Calculated properties

GaAs (110) (clean surface, in-plane strain −3.0%), reaction AsH3(g) → AsH2* + H* (dissociative adsorption; AsH2 goes to the Ga atom and H to the As atom) at two bonded surface atoms (bare Ga and bare As), 1.27 nm² surface cell / r²SCAN+rVV10 / interatomic distance of the newly created As-Ga bond in the reaction product 2.43 angstrom / interatomic distance of the newly created H-As bond in the reaction product 1.55 angstrom
α-aluminum(III) oxide, defect pair of an O vacancy and a Ga-on-Al substitution (VO–GaAl), total magnetic moment 1 μB for q = -1 and 0 μB for q = -2 / r2SCAN (remark: a lower electronic state was found; such energies were too low in their lab check) / vertical absorption energy for exciting an electron from the defect at charge -2 to the conduction band 2.04 eV / vertical emission energy for recombination of a valence band hole with the defect in charge state -2 5.11 eV
β-trisilicon tetranitride, defect pair of a P-on-Si substitution and a Ge-on-Si substitution (PSi–GeSi), charge 0, spin 1/2, about C1 symmetry, nucleus: Ge with 4 N at 1.86 to 2.02 Å, part of the defect and with the most spin / HSE06 (remark: this charge is never the stable one) / ⁷³Ge NQCC (eQV_zz/h) 30.0 MHz / electric field gradient asymmetry parameter 0.54 / spin-up minus spin-down electron count in the atom's Voronoi cell 0.373 electrons / s contribution to the site's PAW-sphere spin magnetisation 0.180 electrons / p contribution to the site's PAW-sphere spin magnetisation 0.096 electrons / d-projected spin magnetization within the atom's PAW sphere 0.014 electrons
the gas-phase protolysis ReF6 + HCl → ReClF5 + HF / transition-state theory with Eckart tunneling on PW6B95-D3(BJ)//ωB97X-D3(BJ) (remark: the same calculation in ωB97M-V missed its lab check on rates; strong spin-orbit coupling is left out) / log₁₀ of the rate coefficient in cm³ molecule⁻¹ s⁻¹ at 100 °C in the high-pressure limit -26.7 / log₁₀ of the rate coefficient in cm³ molecule⁻¹ s⁻¹ at 200 °C in the high-pressure limit -23.8 / log₁₀ of the rate coefficient in cm³ molecule⁻¹ s⁻¹ at 300 °C in the high-pressure limit -22.0 / log₁₀ of the rate coefficient in cm³ molecule⁻¹ s⁻¹ at 400 °C in the high-pressure limit -20.6
reaction NiCp(NO)* → Ni(cyclo[CCHCHCHCH])(NO)* + H* on Ni/Si-terminated NiSi(111) precovered with 4.3 I per nm², surface cell area 1.16 nm² / harmonic transition-state theory on optB88-vdW//rev-vdW-DF2 (remark: the same calculation in rev-vdW-DF2 missed its lab check on clean surfaces' barriers; the barrier may be too high, as the path starts above the reactants' lowest state; the layer rearranges into a higher form than its reference, and a lower one may exist; may be too fast, as any rise to the separated fragments isn't counted) / log10(reaction probability per collision from the gas) at 300 °C, site blocking by the layer ignored -4.1
N_O defect near the interface between amorphous HfO2 and the amorphous InGa3Zn2O8 beneath it, distance to interface 1 = 5.5 Å, in a-HfO2, Hf coordination number 4 / HSE06 (remark: one site in one model; this method missed its lab check) / isotropic HFCC (14N) of the atom with the largest spin population, charge state +2 23.0 MHz
homogeneous gas reaction in which ZrHCl3 and SiH4 swap ligands to yield ZrH2Cl2 and SiH3Cl / transition-state theory with Eckart tunneling on r²SCAN-D4//ωB97X-D3(BJ) (remark: not checked against measurements) / log₁₀ of the rate coefficient in cm³ molecule⁻¹ s⁻¹ at 100 °C in the high-pressure limit -27.4 / log₁₀ of the rate coefficient in cm³ molecule⁻¹ s⁻¹ at 200 °C in the high-pressure limit -24.4 / log₁₀ of the rate coefficient in cm³ molecule⁻¹ s⁻¹ at 300 °C in the high-pressure limit -22.4 / log₁₀ of the rate coefficient in cm³ molecule⁻¹ s⁻¹ at 400 °C in the high-pressure limit -21.1
O vacancy with added H and OH near the interface of SiO2 on Si(001) (model 3), depth in a-SiO2 = 0.4 Å, relative to interface 1 / HSE06 (remark: one site in one model; a lower structure may be missing; its depth differs with its charge; not checked against measurements) / binding energy (positive if bound) relative to a free H atom and a free OH radical (charge +2 before and after) 7.59 eV / binding energy (positive if bound) relative to a free H atom and a free OH radical (charge 0 before and after) 6.40 eV / binding energy (positive if bound) relative to a free H atom and a free OH radical (Fermi level at the VBM of Si) 6.40 eV / binding energy (positive if bound) relative to a free H atom and a free OH radical (Fermi level at mid-gap of Si) 6.40 eV / binding energy (positive if bound) relative to a free H atom and a free OH radical (Fermi level at the CBM of Si) 6.40 eV
clean wz-ZnO(10-10) surface, Zn atom (in C2H5Zn; bonded to C, and to O of the surface) of the adsorbed product of the step ZnEt2 → ZnEt* + Et*, areal coverage of 0.75 per square nanometer / HSE06 ΔSCF on r²SCAN+rVV10 geometries (remark: its lab check passed, but had no case like this; the product may have lower forms) / Zn 2p3/2 CLS relative to the substrate component 1.49 eV
uncovered (111) face of In2O3 in its bixbyite form, surface O atom (bonded to 3 In, and to Si of the adsorbate; 0.2 Å above the adsorbate-free surface's top heavy atom) beside reacted SiF4 (split into F3Si (on O) and F (on In)), areal coverage of 0.56 per square nanometer / r²SCAN+rVV10 (remark: other products may be lower) / smallest bond length d(O–In) 2.33 angstrom / max. O-In bond distance 2.41 angstrom / bond length between surface O and adsorbate Si 1.61 angstrom
amorphous Ti45Al30N25, melt-quenched / PBEsol (remark: a learned potential made the glass) / typical distance from N to the nearest atom of the same element 2.75 angstrom / typical nearest-neighbour distance from N to Al 2.71 angstrom / typical nearest-neighbour distance from N to Ti 1.99 angstrom / typical distance from Al to the nearest atom of the same element 2.61 angstrom / typical nearest-neighbour distance from Al to Ti 2.69 angstrom / typical distance from Ti to the nearest atom of the same element 2.76 angstrom
beta-Ga2O3 in C2/m, N on O's site next to a vacancy of Ga, on the Ga site with 4 O neighbours at a mean 1.84 Å and the O site with 3 Ga neighbours at a mean 1.87 Å, net spin 2 μB at charge 0 and 1 μB at charge -1 / HSE06 + one-dimensional multiphonon theory (remark: one charge is never the lowest (negative U); such values missed their lab check badly, and real capture can be far faster) / direct non-radiative multiphonon capture cross-section for electrons at 300 K, defect initially in charge state 0 5e-16 cm² / direct non-radiative multiphonon capture cross-section for electrons at 150 K, defect initially in charge state 0 6.7e-16 cm² / direct non-radiative multiphonon capture cross-section for electrons at 450 K, defect initially in charge state 0 4e-16 cm² / electron capture coefficient Cn at 300 K by direct multiphonon capture, initial charge state 0 1.1e-08 cm³/s / apparent activation energy for thermally activated electron capture, from σn(T) near 300 K, capture at charge 0 -0.01 eV